DFT results

compound	space group	theory	volume per atom [Å3/atom]
IrTiO₄	P2₁/c, no. 14	r²SCAN	10.4
Al₉Mn₂	P2₁/c, no. 14	r²SCAN	14.8